{"compound": "SrIn2S4", "space_group": "Cmcm", "method": "r2SCAN + SOC", "valence spin splitting [meV]": 0.00, "valence spin splitting coefficient α [eV Å]": 0.00, "conduction spin splitting [meV]": 0.00, "conduction spin splitting coefficient α [eV Å]": 0.00}
{"compound": "Au2SiS3", "space_group": "Pnnm", "method": "r2SCAN + SOC", "valence spin splitting [meV]": 0.00, "valence spin splitting coefficient α [eV Å]": 0.00, "conduction spin splitting [meV]": 0.00, "conduction spin splitting coefficient α [eV Å]": 0.00}
{"compound": "TlAuI6", "space_group": "P-1", "method": "r2SCAN + SOC", "valence spin splitting [meV]": 0.00, "valence spin splitting coefficient α [eV Å]": 0.00, "conduction spin splitting [meV]": 0.00, "conduction spin splitting coefficient α [eV Å]": 0.00}
{"compound": "K2GeAs2", "space_group": "Ibam", "method": "r2SCAN + SOC", "valence spin splitting [meV]": 0.00, "valence spin splitting coefficient α [eV Å]": 0.00, "conduction spin splitting [meV]": 0.00, "conduction spin splitting coefficient α [eV Å]": 0.00}
{"compound": "LaGaPo2", "space_group": "R-3m", "method": "r2SCAN + SOC", "valence spin splitting [meV]": 0.00, "valence spin splitting coefficient α [eV Å]": 0.00, "conduction spin splitting [meV]": 0.00, "conduction spin splitting coefficient α [eV Å]": 0.00}
{"compound": "FrPbAs", "space_group": "R3m", "method": "r2SCAN + SOC", "valence spin splitting [meV]": 200, "conduction spin splitting [meV]": 460, "conduction spin splitting coefficient α [eV Å]": 2.2}
{"compound": "C9H10ClN3O", "space_group": "P-1", "method": "r2SCAN + SOC", "valence spin splitting [meV]": 0.00, "valence spin splitting coefficient α [eV Å]": 0.00, "conduction spin splitting [meV]": 0.00, "conduction spin splitting coefficient α [eV Å]": 0.00}
{"compound": "LiSrN", "space_group": "P42/mmc", "method": "r2SCAN + SOC", "valence spin splitting [meV]": 0.00, "valence spin splitting coefficient α [eV Å]": 0.00, "conduction spin splitting [meV]": 0.00, "conduction spin splitting coefficient α [eV Å]": 0.00}
{"compound": "Rb2GeBr2Cl4", "space_group": "I4/mmm", "method": "r2SCAN + SOC", "valence spin splitting [meV]": 0.00, "valence spin splitting coefficient α [eV Å]": 0.00, "conduction spin splitting [meV]": 0.00, "conduction spin splitting coefficient α [eV Å]": 0.00}
{"compound": "Y6MgSi2Se14", "space_group": "P3", "method": "r2SCAN + SOC", "valence spin splitting [meV]": 32, "valence spin splitting coefficient α [eV Å]": 0.29, "conduction spin splitting [meV]": 0.00}
{"compound": "C14H6S4", "space_group": "C2/c", "method": "r2SCAN + SOC", "valence spin splitting [meV]": 0.00, "valence spin splitting coefficient α [eV Å]": 0.00, "conduction spin splitting [meV]": 0.00, "conduction spin splitting coefficient α [eV Å]": 0.00}
{"compound": "C5H5AgN2O2", "space_group": "P21/c", "method": "r2SCAN + SOC", "valence spin splitting [meV]": 0.00, "valence spin splitting coefficient α [eV Å]": 0.00, "conduction spin splitting [meV]": 0.00, "conduction spin splitting coefficient α [eV Å]": 0.00}
{"compound": "AcSeS", "space_group": "P21/c", "method": "r2SCAN + SOC", "valence spin splitting [meV]": 0.00, "valence spin splitting coefficient α [eV Å]": 0.00, "conduction spin splitting [meV]": 0.00, "conduction spin splitting coefficient α [eV Å]": 0.00}
{"compound": "CsNaTe", "space_group": "P4/nmm", "method": "r2SCAN + SOC", "valence spin splitting [meV]": 0.00, "valence spin splitting coefficient α [eV Å]": 0.00, "conduction spin splitting [meV]": 0.00, "conduction spin splitting coefficient α [eV Å]": 0.00}
{"compound": "NbHTeS", "space_group": "R3m", "method": "r2SCAN + SOC", "valence spin splitting [meV]": 190, "conduction spin splitting [meV]": 20}
{"compound": "Y2GeO5", "space_group": "C2/c", "method": "r2SCAN + SOC", "valence spin splitting [meV]": 0.00, "valence spin splitting coefficient α [eV Å]": 0.00, "conduction spin splitting [meV]": 0.00, "conduction spin splitting coefficient α [eV Å]": 0.00}